Computed values

Within r2SCAN, TaTiCN (space group #44) is found to have an energy of formation of -0.83 eV/atom. Within r2SCAN, KNaN2Cl (space group C2/m) is found to have an energy of formation of -0.90 eV/atom.